Simulation summary

* willemite-II Si3N4 in I-43d, cubic: DFT (LDA) (remark: doubtful: it includes the strain energy of another functional's geometry) relative energy vs. the P31c polymorph 76.57 meV per atom
* Sn3N4 in I-43d, cubic: RPBE (remark: doubtful: it includes the strain energy of another functional's geometry) relative energy vs. the P31c polymorph 38.47 meV per atom